First-principles data

[WC] InTe (Fm-3m): DOS within ~0.2 eV of E_F = 0.495 states/eV per atom, mean magnitude of the group velocity on the Fermi surface = 9.468 10⁵ m/s
[rev-vdW-DF2] Sn1 Te2 (#58): DOS within ~0.2 eV of E_F = 0.279 states/eV per atom
[SCAN] Al1 Cu3 Ga2 (#123): DOS within ~0.2 eV of E_F = 0.236 states/eV per atom
[LDA] S1 Se1 Te2 Zr2 (#156), (0001) in-plane biaxial strain of -3%, no out-of-plane cell relaxation: DOS within ~0.2 eV of E_F = 0.314 states/eV per atom, total energy per atom referenced to zero strain = 18.12 meV/atom, average in-plane stress (tensile positive) = -3.853 GPa
[HISS] Hf2WAl3 (R-3m): DOS within ~0.2 eV of E_F = 0.408 states/eV per atom, shear modulus (VRH average) = 114.7 GPa, Young's modulus (Voigt–Reuss–Hill average) = 278.0 GPa, C11 = 296.2 GPa, C12 = 83.73 GPa, C13 = 95.27 GPa
[HSE06] Bi3 Ga1 In2 (#119), keeping the In2GaSb3 lattice: DOS within ~0.2 eV of E_F = 0.019 states/eV per atom
[LDA] Au4 Ca1 P2 (#166): DOS within ~0.2 eV of E_F = 0.203 states/eV per atom
[r2SCAN+D3(BJ)] Pt5Sn (P-62m): DOS within ~0.2 eV of E_F = 0.713 states/eV per atom
[BEEF-vdW] Ag1 Sc1 Ti1 (#129): DOS within ~0.2 eV of E_F = 1.065 states/eV per atom
[r2SCAN] Pd2AgZn (Fm-3m), at 12 GPa: DOS within ~0.2 eV of E_F = 0.164 states/eV per atom, mean magnitude of the group velocity on the Fermi surface = 10.57 10⁵ m/s
[r2SCAN+SOC] Pd3 Zn1 (#139): DOS within ~0.2 eV of E_F = 0.703 states/eV per atom, mean magnitude of the group velocity on the Fermi surface = 2.882 10⁵ m/s
[PBEsol] Mg3Y2Hf (P4/mmm): DOS within ~0.2 eV of E_F = 1.060 states/eV per atom, shear modulus (VRH average) = 24.22 GPa, Young's modulus (Voigt–Reuss–Hill average) = 62.79 GPa, C11 = 64.09 GPa, C12 = 45.22 GPa, C13 = 46.75 GPa
[HSE06] Al2 Co3 Mo3 (#155): DOS within ~0.2 eV of E_F = 0.623 states/eV per atom, shear modulus (VRH average) = 52.58 GPa, Young's modulus (Voigt–Reuss–Hill average) = 146.2 GPa, C11 = 297.7 GPa, C12 = 222.0 GPa, C13 = 156.9 GPa
[AM05] Zr2AuZn (P4/mmm): DOS within ~0.2 eV of E_F = 0.982 states/eV per atom, mean magnitude of the group velocity on the Fermi surface = 3.685 10⁵ m/s
[LDA] InGaS2 (I4/mcm), on the lattice of InAlS2: DOS within ~0.2 eV of E_F = 0.062 states/eV per atom
[r2SCAN] Pb3Ge5 (R3m), on the lattice of Sn3Ge5: DOS within ~0.2 eV of E_F = 0.187 states/eV per atom